First-principles data

1. stannite Cu$_2$CdSnSe$_4$, sodium-for-tin substitution (Na$_{Sn}$), sublattice concentration 1/4: DFT-PBEsol ΔE$_{sub}$ 0.83 eV